DFT results

As2Se2S (C2/m) by r2SCAN+rVV10 => electrons per atom (filled shells, As 4s) 1.9, band centre from the valence band top (filled shells, As 4s) -10.36 eV, electrons per atom (filled shells, As 4p) 2.7, electrons per atom (filled shells, Se 4p) 4.3, band centre from the valence band top (filled shells, Se 4p) -2.89 eV, electrons per atom (filled shells, S 3p) 4.5
triclinic Cr3Li4O16V3W2 (P1, #1) by r2SCAN+U => electrons per atom (filled shells, Cr 3d) 4.1, band centre from the valence band top (filled shells, Cr 3d) -3.21 eV, electrons per atom (filled shells, V 3d) 3.1, band centre from the valence band top (filled shells, V 3d) -2.52 eV, electrons per atom (filled shells, W 5d) 3.2, band centre from the valence band top (filled shells, W 5d) -5.40 eV
Y2TaRu5Si2 (P4/mbm) by DFT (r2SCAN) => electrons per atom (filled shells, Si 3p) 2.6, band centre from the Fermi level (filled shells, Si 3p) -4.02 eV
YFePdGe2 (I-4m2) by DFT (r2SCAN) => electrons per atom (filled shells, Y 4d) 2.1, band centre from the Fermi level (filled shells, Y 4d) -2.66 eV, electrons per atom (filled shells, Fe 3d) 6.7, band centre from the Fermi level (filled shells, Fe 3d) -2.79 eV, electrons per atom (filled shells, Pd 4d) 9.3, band centre from the Fermi level (filled shells, Pd 4d) -3.85 eV
monoclinic AgBr4MnTl (P2_1/m, #11) by r2SCAN+U+rVV10 => electrons per atom (filled shells, Tl 6s) 2.0, band centre from the valence band top (filled shells, Tl 6s) -3.85 eV, electrons per atom (filled shells, Tl 6p) 0.8, electrons per atom (filled shells, Ag 4d) 9.9, band centre from the valence band top (filled shells, Ag 4d) -2.16 eV, electrons per atom (filled shells, Mn 3d) 5.2
orthorhombic Ga2PdSc6 (Immm, #71) by DFT (r2SCAN) => electrons per atom (filled shells, Sc 3d) 1.8, band centre from the Fermi level (filled shells, Sc 3d) -1.07 eV, electrons per atom (filled shells, Pd 4d) 9.2, band centre from the Fermi level (filled shells, Pd 4d) -3.32 eV, electrons per atom (filled shells, Ga 4s) 1.2, band centre from the Fermi level (filled shells, Ga 4s) -6.31 eV
monoclinic C6Cs2KN6Rh (P2_1/c, #14) by DFT (r2SCAN) => electrons per atom (filled shells, C 2p) 2.5, band centre from the valence band top (filled shells, C 2p) -2.37 eV, electrons per atom (filled shells, N 2p) 3.7, band centre from the valence band top (filled shells, N 2p) -1.68 eV
cubic AlFe2Mo (Fm-3m, #225) by DFT (r2SCAN) => electrons per atom (filled shells, Fe 3d) 6.8, band centre from the Fermi level (filled shells, Fe 3d) -2.57 eV, electrons per atom (filled shells, Mo 4d) 5.4, band centre from the Fermi level (filled shells, Mo 4d) -3.06 eV, electrons per atom (filled shells, Al 3p) 2.6, band centre from the Fermi level (filled shells, Al 3p) -3.75 eV
tetragonal B2EuN2Rh2Y (P4mm, #99) by DFT (r2SCAN) => electrons per atom (filled shells, Eu 5d) 1.4, band centre from the Fermi level (filled shells, Eu 5d) -3.73 eV, electrons per atom (filled shells, Eu 4f) 6.6, band centre from the Fermi level (filled shells, Eu 4f) -0.41 eV, electrons per atom (filled shells, Y 4d) 1.5, band centre from the Fermi level (filled shells, Y 4d) -3.53 eV
monoclinic Br6K2Rb3Tl (C2/m, #12) by r2SCAN+rVV10 => electrons per atom (filled shells, Tl 6p) 0.8, electrons per atom (filled shells, Br 4p) 5.7, band centre from the valence band top (filled shells, Br 4p) -1.14 eV
hexagonal RhScSn (P-62m, #189) by DFT (r2SCAN) => electrons per atom (filled shells, Sn 5p) 2.9, band centre from the Fermi level (filled shells, Sn 5p) -2.99 eV
monoclinic P2Se6Sn2 (Pc, #7) by r2SCAN+rVV10 => electrons per atom (filled shells, Sn 5s) 1.9, band centre from the valence band top (filled shells, Sn 5s) -5.36 eV, electrons per atom (filled shells, Sn 5p) 1.7, electrons per atom (filled shells, P 3p) 3.0, electrons per atom (filled shells, Se 4p) 4.4, band centre from the valence band top (filled shells, Se 4p) -2.58 eV
orthorhombic In3Sn8Sr3 (Immm, #71) by DFT (r2SCAN) => electrons per atom (filled shells, Sn 5p) 2.7, band centre from the Fermi level (filled shells, Sn 5p) -2.96 eV
tetragonal Bi2Eu3F4S4 (I4/mmm, #139) by r2SCAN+rVV10 => electrons per atom (filled shells, Eu 5d) 0.9, band centre from the Fermi level (filled shells, Eu 5d) -5.59 eV, electrons per atom (filled shells, Eu 4f) 6.7, band centre from the Fermi level (filled shells, Eu 4f) -0.36 eV, electrons per atom (filled shells, Bi 6s) 1.9, band centre from the Fermi level (filled shells, Bi 6s) -11.38 eV
monoclinic C10H3Cl6NO (P2_1, #4) by r2SCAN+rVV10 => electrons per atom (filled shells, N 2p) 3.1, band centre from the valence band top (filled shells, N 2p) -6.43 eV, electrons per atom (filled shells, Cl 3p) 5.0, band centre from the valence band top (filled shells, Cl 3p) -3.87 eV
orthorhombic IInO8Sc2 (Cmmm, #65) by DFT (r2SCAN) => electrons per atom (filled shells, Sc 3d) 1.1, band centre from the valence band top (filled shells, Sc 3d) -2.61 eV, electrons per atom (filled shells, In 5s) 0.5, band centre from the valence band top (filled shells, In 5s) -5.05 eV, electrons per atom (filled shells, In 5p) 0.7, band centre from the valence band top (filled shells, In 5p) -3.37 eV
monoclinic Ag2La8Ru (C2/m, #12) by DFT (r2SCAN) => electrons per atom (filled shells, La 5d) 2.3, band centre from the Fermi level (filled shells, La 5d) -1.22 eV, electrons per atom (filled shells, La 4f) 0.1, band centre from the Fermi level (filled shells, La 4f) -1.15 eV, electrons per atom (filled shells, Ru 4d) 7.3, band centre from the Fermi level (filled shells, Ru 4d) -2.16 eV
tetragonal Mg2Zr (I4/mmm, #139) by DFT (r2SCAN) => electrons per atom (filled shells, Zr 4d) 3.5, band centre from the Fermi level (filled shells, Zr 4d) -1.27 eV
monoclinic AuCl6Rb3 (P2_1/c, #14) by r2SCAN+rVV10 => electrons per atom (filled shells, Rb 4p) 6.0, band centre from the valence band top (filled shells, Rb 4p) -8.69 eV, electrons per atom (filled shells, Au 5d) 9.0, band centre from the valence band top (filled shells, Au 5d) -3.67 eV, electrons per atom (filled shells, Cl 3p) 5.6, band centre from the valence band top (filled shells, Cl 3p) -1.35 eV
orthorhombic Ga5La3 (Cmcm, #63) by DFT (r2SCAN) => electrons per atom (filled shells, La 5d) 2.1, band centre from the Fermi level (filled shells, La 5d) -1.78 eV, electrons per atom (filled shells, La 4f) 0.1, band centre from the Fermi level (filled shells, La 4f) -1.23 eV, electrons per atom (filled shells, Ga 4s) 1.1, band centre from the Fermi level (filled shells, Ga 4s) -5.74 eV
rhombohedral AgI6InNa2 (R3, #146) by r2SCAN+rVV10 => electrons per atom (filled shells, Ag 4d) 9.9, band centre from the valence band top (filled shells, Ag 4d) -2.50 eV, electrons per atom (filled shells, In 5s) 1.1, band centre from the valence band top (filled shells, In 5s) -5.41 eV, electrons per atom (filled shells, In 5p) 1.7, electrons per atom (filled shells, I 5p) 5.4
tetragonal Ca2InRh4Sb3 (P-4m2, #115) by DFT (r2SCAN) => electrons per atom (filled shells, Rh 4d) 8.6, band centre from the Fermi level (filled shells, Rh 4d) -2.57 eV, electrons per atom (filled shells, In 5s) 1.2, band centre from the Fermi level (filled shells, In 5s) -6.09 eV, electrons per atom (filled shells, In 5p) 2.2, electrons per atom (filled shells, Sb 5s) 1.6
In2Zr3OF12 (R-3m) by DFT (r2SCAN) => electrons per atom (filled shells, In 5s) 1.9, band centre from the valence band top (filled shells, In 5s) -1.22 eV, electrons per atom (filled shells, In 5p) 0.4, band centre from the valence band top (filled shells, In 5p) -4.77 eV, electrons per atom (filled shells, Zr 4d) 1.5, band centre from the valence band top (filled shells, Zr 4d) -5.91 eV
orthorhombic AuCaGe (Pnma, #62) by DFT (r2SCAN) => electrons per atom (filled shells, Au 5d) 9.7, band centre from the Fermi level (filled shells, Au 5d) -5.11 eV, electrons per atom (filled shells, Ge 4s) 1.6, band centre from the Fermi level (filled shells, Ge 4s) -8.69 eV, electrons per atom (filled shells, Ge 4p) 3.6, band centre from the Fermi level (filled shells, Ge 4p) -2.93 eV